When an ordered alloy with B on 1 of 8 Al sites in AlN (space group P6<sub>3</sub>mc, hexagonal) (B4 parent lattice, cell formula Al<sub>7</sub>BN<sub>8</sub>, cell symmetry P3m1, total charge 0, tensile axis [0001], uniaxial stress conditions) is calculated with r2SCAN, the strain energy (at 8.8% tensile strain) is 82.3 meV/atom.
We ran harmonic transition-state theory on RPBE//rev-vdW-DF2 on the step Cu(CH<sub>3</sub>CH(CH<sub>2</sub>)CH<sub>3</sub>)* → Cu* + CH<sub>3</sub>CH(CH<sub>2</sub>)CH<sub>3</sub>* on the Al-terminated θ-CuAl<sub>2</sub>(001) surface and found that its log10 of the forward rate constant in s⁻¹ (200 °C) is 7.3, its log10 of the forward rate constant in s⁻¹ (300 °C) is 8.2 and its log10 of the forward rate constant in s⁻¹ (400 °C) is 8.8.
We ran r2SCAN-D4//ωB97X-D3(BJ) on an intermediate of the gas-phase ligand exchange Rh(cod)Cp + AlCl3 → Rh(cod)Cl + AlCpCl2 (singlet, with both the old and the new bonds; cod: 1,5-cyclooctadiene) (remark: not checked against measurements) and found that its enthalpy at 298 K relative to the separated reactants is -46.5 kJ/mol.
We ran B2GP-PLYP-D3(BJ)//ωB97X-D3(BJ) on the gas-phase dissociation 1,3-C4F6 → CF2CFCCF2 + F (parent molecule: hexafluoro-1,3-butadiene) (remark: not checked against measurements) and found that its bond dissociation energy at 0 K is 4.58 eV.
When the etch step *WO + *F → WOF(g) (the W is an adatom, and takes F from the terrace) on F-covered W(110) (0.9 F atoms per nm² on the terrace) (surface unit cell of 1.13 nm²) is calculated with rev-vdW-DF2//r2SCAN+rVV10 (remark: not checked against measurements), the activation barrier is 0.96 eV and the reverse barrier (from the adsorbed products) is 1.99 eV.
We ran HSE06 (relaxed in HSE06) on interstitial O in amorphous InGaZnO4 of low density (5.24 g/cm³) (at a site where it rests at charge 0 as a peroxide ion, with O bonded to Ga at 1.91 Å, Ga at 1.95 Å, and O bonded to In at 2.17 Å) (remark: a learned potential made the glass; not checked against measurements, and a related check on crystals missed; one site in one model; a lower form of another sort isn't counted) and found that its transition level below conduction band (0/-1) is 0.67 eV, its transition level below conduction band (-1/-2) is 1.34 eV, its transition level above valence band (0/-1) is 1.98 eV and its transition level above valence band (-1/-2) is 1.31 eV.
We ran harmonic transition-state theory on r2SCAN+rVV10//rev-vdW-DF2 on the reaction NH3* + I* → NH2* + HI* on Si-terminated ZrSi2(021) (axes c < a < b) (remark: the same calculation in rev-vdW-DF2 missed its lab check on barriers) and found that its log10 of the forward rate constant in s⁻¹ (200 °C, per site at unit coverages) is -1.3, its log10 of the forward rate constant in s⁻¹ (300 °C, per site at unit coverages) is 1.2, its log10 of the forward rate constant in s⁻¹ (400 °C, per site at unit coverages) is 2.9 and its log10 of the backward rate constant in s⁻¹ (300 °C, per site at unit coverages) is 8.3.
We ran PBE0-D3(BJ) on the gas-phase reaction cyclo[CH2CH2CH2CH2CHCH] → cyclo[CH2CH2CHCH2CHCH] + H (remark: not checked against measurements) and found that its reaction enthalpy at 298 K is 393.8 kJ/mol and its reaction entropy at 298 K and 1 bar is 132 J/(mol K).
We ran LAK ΔSCF on r2SCAN geometries on an O atom (neighbours Zn at 1.92 Å (which has 4 O), Zn at 1.93 Å (3 O), Zn at 2.00 Å (4 O), Zn at 2.03 Å (3 O); 2.46 Å from the defect) at an O vacancy holding one H (charge +1; as H on metal; the missing O was bonded to 4 Zn; nearest metals Zn at 1.7 Å, Zn at 2.1 Å, Zn at 2.7 Å, Zn at 2.7 Å and Ga at 3.2 Å) in amorphous Ga-Zn oxide (Ga:Zn = 1:5) (remark: not checked against measurements; a learned potential made the glass; without the cell's charged background, about 0.2 eV higher per unit of positive charge) and found that its core-level O 1s binding-energy shift (relative to its element's mean in the defect-free film) is 0.40 eV.
When the reaction Al(C2H5)Br2* → AlBr2* + C2H5* on Al/Sc-terminated Al3Sc(111) is calculated with rev-vdW-DF2, the Al-C distance in the transition state (breaking bond) is 2.61 Å, the magnitude of the transition state's imaginary frequency (rigid slab) is 140 cm-1, the net Bader charge on the adsorbate in the transition state is -1.28 e and the zero-point correction to the forward barrier is -0.02 eV.
When an isolated pair of neutral Mn and Hg atoms (lowest electronic state found, classical scattering by the repulsive part of the potential, Mn striking Hg at rest, by laboratory energy) is calculated with scalar-relativistic r2SCAN (remark: not checked against measurements), the nuclear stopping cross section (at 127 eV) is 201 eV Å², the nuclear stopping cross section (at 382 eV) is 371 eV Å², the nuclear stopping cross section (at 1274 eV) is 693 eV Å² and the nuclear stopping cross section (at 3822 eV) is 1150 eV Å².
When an O dangling bond (backed by one Si) with added H near the interface of SiO2 on Si(001) (4.0 Å into the amorphous SiO2 from interface 1) is calculated with HSE06 (remark: one site in one model; a lower structure may be missing; this method missed its lab check), the binding energy (positive if bound) relative to a free H atom (Fermi level at the VBM of Si) is 4.64 eV, the binding energy (positive if bound) relative to a free H atom (Fermi level at mid-gap of Si) is 4.08 eV and the binding energy (positive if bound) relative to a free H atom (Fermi level at the CBM of Si) is 3.51 eV.